Computed values

| Compound | Space group | System | Method | Density of states within about 0.2 eV of the Fermi level [states/eV per atom] |
|---|---|---|---|---|
| Ge3S2Te4 | P3m1 | at 4 GPa | GGA-PBEsol | 0.580 |